First-principles data

formula; symmetry; system; functional; remark; result
ordered In0.625Ga0.375P0.625Sb0.375; #1; Ru_{Ga} (site 2 of 3), site fraction 1/6; r2SCAN+D3(BJ); -; substitutional energy 1.81 eV
Ba3Pd7In2; C2/m; (100) surface, 14.0 Å film; AM05; -; WF 2.80 eV
Hg2 Po1 Te1; #123; Sn_{Po}, site fraction 1/8; DFT (r2SCAN); -; "lattice parameter along the a axis 4.359 Å; unit cell dimension c 6.160 Å; ⟨d⟩ from the doped site to its 6 NNs 3.038 Å; change in average atomic volume -0.556 %"
ε-Fe5Al8; -; Ni_{Al} (11-fold site), site fraction 1/16; DFT (PBEsol); -; "DOS near EF (about ±0.4 eV) 0.586 states/eV per atom; DOS spin polarization near EF -37.04 %; net magnetic moment of the simulation cell (spin only) 15.4 μ_B; maximum atom-resolved spin moment 2.068 μ_B"
Co1 O8 Sr4 Ti1; #65; -; SOGGA; doubtful; computed widest gap in the density of states around EF 0.325 eV
As1 C2 Ga1 Mn4; #187; (11-20) slab, 5.8 Å thick film; DFT (r2SCAN); doubtful; WF 4.49 eV
Hg2 Te3 Zn1; #156; (11-20) slab, 4.5 Å thick film; DFT (r2SCAN); -; computed lowest direct bandgap 1.860 eV
ordered In0.5Ga1.5NAs; #8; (010) slab, 9.0 Å thick film; hybrid DFT (HSE06); doubtful: it includes the strain energy of another functional's geometry; surface energy γ -0.26 J m⁻²
NiCN2; Cmcm; P substituting for N, 1 in 16; DFT (r2SCAN); doubtful; net magnetic moment of the simulation cell (spin only) 0.000 μ_B
Ag1 Cu2 Pt1; #123; (110) slab, 5.9 Å thick film; HISS; doubtful: it includes the strain energy of another functional's geometry; surface energy γ 1.47 J m⁻²
Cu2 Hg1 S2 Sn1 Te2; #42; Ga_{Hg}, site fraction 1/4; DFT (r2SCAN); -; substitutional energy -0.51 eV
Fe9Se4S4; I4/mmm; -; SevenNet-l3i5 (machine-learned potential); -; volume 14.9 Å^3/atom
Al6 Pd5; #12; V_{Pd} (q = 0) (site 1 of 3), 33-atom supercell, Al-rich conditions; r2SCAN+D3(BJ)-ATM; -; energy of formation 0.58 eV
Ba1 In4 Zn1; #63; (110) slab, 4.5 Å thick film; DFT (r2SCAN); -; DOS near EF (about ±0.2 eV) 0.521 states/eV per atom
Cu2 Se4 Sn1 Zn1; #121; Rh_{Cu}, site fraction 1/8; r2SCAN+rVV10; doubtful: the moment doesn't fit the electron count, so bands are partly filled on this k-mesh; "net magnetic moment of the simulation cell (spin only) 1.006 μ_B; maximum atom-resolved spin moment 0.582 μ_B"
Au1 Hf2 Rh2; #127; -; hybrid DFT (HSE06); doubtful; DOS near EF (about ±0.2 eV) 0.600 states/eV per atom
ordered In0.5Ga0.5Se; #160; -; HSE06+D3(BJ); -; "computed widest gap in the density of states around EF 1.344 eV; computed highest occupied to lowest unoccupied eigenvalue gap 1.344 eV"
Ge1 N3 Ti4; #194; -; DFT (LDA); -; DOS near EF (about ±0.4 eV) 0.462 states/eV per atom
Al5 Co1 Mn4; #123; -; DFT (PBEsol); without LO-TO splitting; maximum zone-center phonon frequency (no LO-TO splitting) 381 cm-1
Al4 Au2 Sc3; #12; -; MACE-MPA-0 (machine-learned potential); -; volume 18.4 Å^3/atom
Ba2 O18 Ru7; #2; -; DFT (PBEsol); -; "DOS near EF (about ±0.4 eV) 0.627 states/eV per atom; maximum atom-resolved spin moment 0.000 μ_B"
Hf1 Se3; #11; Rh_{Hf}, site fraction 1/8; rVV10; -; DOS near EF (about ±0.4 eV) 0.230 states/eV per atom
VTaO4; P21/c; (001) surface, 7.5 Å film; hybrid DFT (HSE06); -; ionization energy 5.98 eV
Hf3 N4 Sc2; #164; (10-11) slab, 10.8 Å thick film; HSE12s; doubtful: it includes the strain energy of another functional's geometry; surface energy γ 2.36 J m⁻²